Computed values

Within r2SCAN+SOC, the (101) surface plane of tetragonal Mg₄Y₅Zn intermetallic (space group P4/mmm, #123) (film 10.8 angstroms in thickness) is found to have a work function of 3.18 eV.
Within r2SCAN, the (010) surface plane of gersdorffite-Pca21 (nickel arsenic sulfide) (film 16.8 angstroms in thickness) is found to have a density of states within about 0.2 eV of the Fermi level of 0.592 states/eV per atom.
The (110) surface plane of cubic FeCoAl₂ intermetallic (space group Fm-3m, #225) (film 8.0 angstroms in thickness) was studied in PBEsol, where its work function equals 4.85 eV.
TaW3Mo4Ru4Pt4 (space group Immm) was studied in HSE06, where its formation energy equals -0.27 eV per atom.
A neutral F vacancy in cubic RbNiF3 (space group Pm-3m) (30-atom cell) was studied in PBEsol (remark: doubtful), where its net spin moment of the cell equals 0.003 μB and its largest spin moment on one atom equals 1.524 μB.
Within HSE06, the (110) surface of Cr2Rh3Zn (space group P4/mmm) (8.5 Å film) (remark: doubtful: it includes the strain energy of another functional's geometry) is found to have a surface energy of 1.72 J/m².
Within PET-OMat-S (machine-learned potential), the neutral V_W defect in orthorhombic TiNbWRu intermetallic (space group Pmmm, #47) (vs. pure elements, 32 atoms/cell) is found to have a formation energy of 1.82 eV.
The (100) surface plane of tetragonal Zn₄STe₃ (space group I-42m, #121) (film 5.9 angstroms in thickness) was studied in HSE06, where its calculated band gap equals 2.19 eV.
Within r2SCAN, the (10-10) surface of TiCoGe (space group P63mc) (6.9 Å film) is found to have a density of states within about 0.2 eV of the Fermi level of 1.050 states/eV per atom.
Within HSE06+D3(BJ), a sheet of BaBi2F12 (space group P-1) (2 layers) is found to have a calculated smallest direct gap of 4.991 eV.
The (100) surface plane of tetragonal Sc₃GeN (space group P4/mbm, #127) (film 12.2 angstroms in thickness) was studied in PBEsol, where its surface energy equals 1.54 J/m².
Within r2SCAN+rVV10, the (010) surface plane of double perovskite RuNiLa₂O₆ (film 11.3 angstroms in thickness) is found to have an electron affinity of 4.13 eV.